baddeleyite-type HfO₂, hydrogen–niobium complex (Hᵢ–Nb_{Hf}), charge +1, spin 1/2, about C1 symmetry, nucleus: O with 1 H at 1.91 Å, 1 Nb at 2.05 Å and 2 Hf at 2.08 to 2.14 Å, 2.05 Å from the atom with the most spin by DD-PBE0 on HSE06 geometries → Fermi contact hyperfine coupling a_iso of ¹⁷O 2.06 MHz, axial component of the ¹⁷O hyperfine tensor, (A∥ − A_iso)/2 -4.30 MHz, eQV_zz/h at the ¹⁷O nucleus -1.64 MHz, N↑ − N↓ in the atom's Voronoi cell 0.035 electrons
monoclinic ZrO₂ [P2₁/c, monoclinic], oxygen–niobium complex (Oᵢ–Nb_{Zr}), charge 0, spin 1/2, about C1 symmetry, nucleus: O with 3 Zr at 2.06 to 2.12 Å, 4.41 Å from the atom with the most spin by PBEsol on HSE06 geometries (remark: this charge is never the stable one) → Fermi contact hyperfine coupling a_iso of ¹⁷O -5.30 MHz, axial component of the ¹⁷O hyperfine tensor, (A∥ − A_iso)/2 -4.37 MHz, eQV_zz/h at the ¹⁷O nucleus -0.61 MHz, N↑ − N↓ in the atom's Voronoi cell 0.027 electrons
alpha-Al₂O₃ [R-3c, rhombohedral], zirconium–carbon complex (Zr_{Al}–C_{Al}), charge -1, spin 1/2, about C1 symmetry, nucleus: O with 3 Al at 1.78 to 1.92 Å and 1 Zr at 2.82 Å, 2.7 Å from the atom with the most spin by r²SCAN on HSE06 geometries (remark: this charge is never the stable one; in a test radical the isotropic part was over 25% off the all-electron value) → Fermi contact hyperfine coupling a_iso of ¹⁷O -4.35 MHz, axial component of the ¹⁷O hyperfine tensor, (A∥ − A_iso)/2 -1.72 MHz
monoclinic Ga₂O₃, magnesium–aluminum complex (Mg_{Ga}–Al_{Ga}), charge 0, spin 1/2, on the Ga site with 6 O at a mean 2.00 Å and the Ga site with 6 O at a mean 2.00 Å, about C1 symmetry, nucleus: O with 2 Ga at 1.81 to 1.82 Å and 1 Mg at 1.97 Å, 2.88 Å from the atom with the most spin by DD-PBE0 on HSE06 geometries → Fermi contact hyperfine coupling a_iso of ¹⁷O -4.44 MHz, axial component of the ¹⁷O hyperfine tensor, (A∥ − A_iso)/2 -4.49 MHz, eQV_zz/h at the ¹⁷O nucleus 5.49 MHz, N↑ − N↓ in the atom's Voronoi cell 0.024 electrons
HfZrO4 [Pc], Y on Zr's site next to a vacancy of O, polar orthorhombic phase, Hf and Zr in alternate (001) planes, charge +2, spin 1/2, on the O site with 1 Hf and 2 Zr at a mean 2.11 Å, about C1 symmetry, nucleus: O with 1 Zr at 2.13 Å, 2 Hf at 2.18 Å and 1 Y at 2.79 Å, 2.62 Å from the atom with the most spin by PBEsol on HSE06 geometries → Fermi contact hyperfine coupling a_iso of ¹⁷O -6.56 MHz, axial component of the ¹⁷O hyperfine tensor, (A∥ − A_iso)/2 -7.92 MHz, eQV_zz/h at the ¹⁷O nucleus -1.49 MHz, N↑ − N↓ in the atom's Voronoi cell 0.050 electrons
quartz (SiO₂) [P3₂21, trigonal], silicon-site silver, charge +1, spin 1, about C1 symmetry, nucleus: O with 1 Si at 1.70 Å and 1 Ag at 2.23 Å, 2.94 Å from the atom with the most spin by r²SCAN on HSE06 geometries (remark: a lower, rearranged state exists; may be spin-contaminated; in a test radical the isotropic part was over 25% off the all-electron value) → Fermi contact hyperfine coupling a_iso of ¹⁷O -46.7 MHz, axial component of the ¹⁷O hyperfine tensor, (A∥ − A_iso)/2 -60.7 MHz
tetragonal HfSiO₄ [I4₁/amd, tetragonal], hafnium-site germanium, charge +1, spin 1/2, about C1 symmetry, nucleus: O with 1 Si at 1.68 Å, 1 Ge at 1.93 Å and 1 Hf at 2.37 Å, 2.62 Å from the atom with the most spin by r²SCAN on HSE06 geometries (remark: in a test radical the isotropic part was over 25% off the all-electron value) → Fermi contact hyperfine coupling a_iso of ¹⁷O -6.30 MHz, axial component of the ¹⁷O hyperfine tensor, (A∥ − A_iso)/2 -3.85 MHz